Formula & Space group & Method & Elastic tensor component C$_{11}$ [GPa] & Elastic tensor component C$_{12}$ [GPa] & Elastic tensor component C$_{13}$ [GPa] & Elastic tensor component C$_{33}$ [GPa] & Elastic tensor component C$_{44}$ [GPa] \\
\hline
Bi$_{2}$Cd$_{4}$O & I4/mmm & MACE-MPA-0 (machine-learned potential) & 78.27 & 51.01 & 54.43 & 105.0 & 0.05 \\